DFT results

## Pd (Fm-3m)
AM05 results
density of states within about 0.2 eV of the Fermi energy: 2.144 states/eV per atom
mean Fermi velocity ⟨v_F⟩: 2.960 10⁵ m/s
orientationally averaged unscreened plasma frequency: 7.447 eV
orientation-averaged ρλ product: 4.086 10⁻¹⁶ Ω m²
lab value: plasma energy = 6.5 eV (crystalline, Drude fit)

## Nb2ZrHfN4 (P-6m2)
DFT (r2SCAN) results
density of states within about 0.2 eV of the Fermi energy: 0.370 states/eV per atom
shear modulus (VRH average): 168.6 GPa
aggregate Young's modulus Y (VRH): 425.0 GPa
elastic constant C11: 545.2 GPa
elastic constant C12: 182.2 GPa
elastic constant C13: 151.4 GPa

## RhSe2 (P42/mnm)
DFT (r2SCAN) results
density of states within about 0.2 eV of the Fermi energy: 1.218 states/eV per atom

## LiIn2Ge (Fm-3m)
WC results
density of states within about 0.2 eV of the Fermi energy: 0.534 states/eV per atom
mean Fermi velocity ⟨v_F⟩: 6.353 10⁵ m/s